Calculated properties

Calculations on P on Si's site near the interface of SiO2 on Si(001) (model 3) (1.5 Å into the amorphous SiO2 from interface 2, at a site bonded to 4 O) with DFT-HSE06 (remark: one site in one model; this method missed its lab check) yield an isotropic 29Si hyperfine parameter at the most spin-polarized atom in charge state 0 of -636.8 MHz.
Calculations on H interstitial close to the Si(001)/HfSiO4 interface (0.2 Å into the amorphous HfSiO4 from interface 1, the upper (001) face of Si against HfSiO4, bonded to 1 Hf + 1 Si at charge +1, bonded to 1 Si at charge -1) with DFT-HSE06 (remark: one site in one model; its rebonding leaves an atom further out short of a bond; this method missed its lab check) yield an isotropic 29Si hyperfine parameter at the most spin-polarized atom in charge state 0 of -381.0 MHz.
With DFT-HSE06, we obtain for C on Si's site with added F near the interface of nitrided SiO2 on the polar faces of 4H-SiC (0.7 Å into the 4H-SiC from interface 1, the Si face, (0001), of 4H-SiC against nitrided SiO2) (remark: one site in one model; this method missed its lab check) an isotropic 29Si hyperfine parameter at the most spin-polarized atom in charge state +2 of -301.9 MHz.